zinc-blende AlAs [F-43m], Ba on Al's site, with the pure elements as reservoirs
functional: rev-vdW-DF2 with HSE06 band edges
remark: not converged with the cell's size; not checked against measurements
defect formation energy at mid-gap: 1.71 eV
favoured charge state with the Fermi energy at the middle of the band gap: 0.00 e

vdW heterobilayer (top layer SnSe₂, bottom layer ZrSe₂, 0° twist, AbC BcA stacking), stacking order: bottom → top, anions: uppercase, in-plane lattices: strained to match
functional: r2SCAN+rVV10
remark: not checked against measurements
Γ-point valence band edge referenced to the upper vacuum level: -6.082 eV
fraction of the VBM probability density in layer 1 from the bottom: 98 %
fraction of the VBM probability density in layer 2 from the bottom: 2 %
E_CBM at M w.r.t. the vacuum above the top surface: -5.349 eV
layer-projected weight of the conduction band minimum (CBM) on layer 1 from the bottom: 49 %
layer-projected weight of the conduction band minimum (CBM) on layer 2 from the bottom: 51 %

an isolated pair of neutral B and Zr atoms, lowest electronic state found, head-on collision, by centre-of-mass energy
functional: scalar-relativistic CCSD(T)
remark: not checked against measurements
distance of closest approach r0 at E = 1000 eV: 0.3761 Å
distance of closest approach r0 at E = 3000 eV: 0.2304 Å

CNH adsorbed on Sc/Si-terminated ScSi(010) (axes c < a < b)
functional: RPBE//rev-vdW-DF2
remark: the same calculation in rev-vdW-DF2 missed its lab check
formation energy relative to CH₄(g), NH₃(g) and H₂(g): 2.08 eV

4H-carborundum, Ti_C defect, 4H polytype, hexagonal C site, charge state +2, Ti relaxed off-center, resembling a vacancy-interstitial pair, free-carrier scattering neglected, defect concentration 1×10²⁰ cm⁻³
functional: PBEsol (partly with r2SCAN force constants) + T-matrix and Boltzmann transport
remark: the same calculation in r2SCAN missed its lab check on dopants that give free carriers; the defect's scattering is probably a little low; from a small supercell, whose images affect the defect strongly
lattice thermal conductivity perpendicular to the c axis at 300 K: 147 W/m·K
κph(300 K) along c: 138 W/m·K

the Σ5 (430)/(100)[001] asymmetric tilt grain boundary in CsCl-type NiAl
functional: PBEsol
remark: not checked against measurements
work of separation into two free surfaces: 3.36 J m-2

the reaction HCOOH* → HCOO* + H* on Rh(111) precovered with 6.0 CO per nm², 1.01 nm² cell
functional: rev-vdW-DF2
remark: this method missed its lab check on clean surfaces' barriers; the clean surface's value is doubtful
transition-state destabilization relative to the clean surface, both energies referenced to the gas (positive = less stable): -0.07 eV

Ni(acac) adsorbed on Si-terminated NiSi2(111), acac: acetylacetonate
functional: RPBE//rev-vdW-DF2
remark: the same calculation in rev-vdW-DF2 missed its lab check
formation energy ΔEf with respect to solid nickel and gaseous CH₄, H₂O and H₂: 5.50 eV